DFT results

vdW-DF-cx gives a Pb dopant on an Al site (PbAl) in Ba₃AlO₅ (I4/mcm) (1/8 substitution) a DOS near E_F (about ±0.4 eV) of 0.794 states/eV per atom.
r2SCAN meta-GGA gives a neutral Cu-on-Se antisite (next to 1 Cu and 3 Ti) in CuTi4InSe8 (I-4m2) (28-atom cell, from the pure elements) an E_form of 3.90 eV.
DFT-LDA gives Cr2Pd3Pt5 (Pm) (remark: not the ground state; doubtful) an E_f of -0.09 eV atom⁻¹.
MS-B86bl predicts that the MnCO₃(001) surface (P2/c) (film 11.6 angstroms in thickness) (remark: not the ground state) has a largest single-site spin moment (m_max) of 4.591 μ_B.
r2SCAN meta-GGA gives a (100) film of Pt5Ag6 (about 9 Å thick ({211} on the underlying cubic axes)) a WF of 5.25 eV.
r²SCAN+D3(BJ) gives the Ti₄Nb₃(101) surface (I4/mmm) (film 9.7 angstroms in thickness) a WF of 3.59 eV.
r2SCAN meta-GGA predicts that a neutral Fe vacancy in Fe3PtNi4 (R-3m) (32-atom cell) has a DOS near E_F (about ±0.4 eV) of 0.741 states/eV per atom, a spin polarisation in the vicinity of the Fermi level of -64.32 %, a M_tot per cell of 46.62 μ_B and a largest single-site spin moment (m_max) of 3.151 μ_B.
rVV10 predicts that a sheet of HfZrS3Se (C2/m) (1 layer) has a CBM effective mass of 0.39 m_0.
HSE06 hybrid DFT predicts that the NbRu₅Al₄(110) surface (P4/mmm) (film 8.6 angstroms in thickness) has a DOS near E_F (about ±0.2 eV) of 0.495 states/eV per atom.
DFT (PBEsol) predicts that Ru₆TaMo₅Ni₄ (Fmm2) has a DOS near E_F (about ±0.4 eV) of 0.862 states/eV per atom and an alloy formation enthalpy from the P4mm parent compounds Ru₃Mo₃Ni₂ and Ru₃Ta₃Ni₂ of -5.436 meV atom⁻¹.
HSE06 hybrid DFT gives the TiMo₂Al(110) surface (F4̄3m) (film 6.6 angstroms in thickness) a WF of 4.49 eV.
HSE06 hybrid DFT predicts that PtRh4 (I4/m) has a DOS near E_F (about ±0.4 eV) of 0.981 states/eV per atom.
DFT (PBEsol) gives the (110) surface of KBaSb (F-43m) (8.6 Å film) a calculated minimum direct energy gap of 0.809 eV.
PET-OMat-S (machine-learned potential) gives a neutral Mg antisite on the La site (MgLa) in MgLaPd (P6̄2m) (27-atom supercell, elemental reference states) an E_form of 0.72 eV.
DFT (PBEsol) gives Er substituting for Y in A-type Y2O3 (P-3m1) (1 in 12) a cell parameter a of 3.635 Å, a unit-cell edge length c of 5.781 Å, a doped-site bond distance d_avg, averaged over the 7 nearest neighbours of 2.353 Å and an atomic volume change ΔΩ/Ω_0 of -0.151 %.
HISS gives the TaMoNiAl(110) surface (F4̄3m) (film 4.3 angstroms in thickness) a WF of 4.44 eV.
r²SCAN+rVV10 gives the K₂NiF₆(110) surface (Fm3̄m) (film 11.4 angstroms in thickness) a conduction band minimum below the vacuum level of 6.42 eV.
DFT (PBEsol) gives a Bi dopant on a Ta site (BiTa) (6-fold site) in TaN (P6̄2m) (1/18 substitution) a DOS near E_F (about ±0.4 eV) of 0.143 states/eV per atom.
r2SCAN meta-GGA gives a C dopant on a Zn site (CZn) in LN-type ZnTiO₃ (1/8 substitution) a ΔE_sub of 5.19 eV.
r²SCAN+SOC gives a Hf dopant on an Al site (HfAl) in B8 AlAs (1/18 substitution) (remark: doubtful) a DOS near E_F (about ±0.4 eV) of 0.112 states/eV per atom.
HSE06 hybrid DFT predicts that the (010) surface of NbCuSn (Pnma) (7.8 Å film) (remark: doubtful: it includes the strain energy of another functional's geometry) has a surface formation energy of 1.72 J/m2.
BEEF-vdW gives the LiCdBO₃(001) surface (P1̄) (film 16.5 angstroms in thickness) a valence band maximum below the vacuum level of 6.18 eV.
r2SCAN meta-GGA gives a neutral Ni vacancy defect (VNi) (site 1 of 2) in FeCoNiB₃ (Cm) (36-atom supercell, elemental reference states) an E_form of 1.76 eV.
PET-OMat-S (machine-learned potential) predicts that the CsTl₄I₅(100) surface (Immm) (film 9.9 angstroms in thickness) has a surface formation energy of 0.09 J/m2.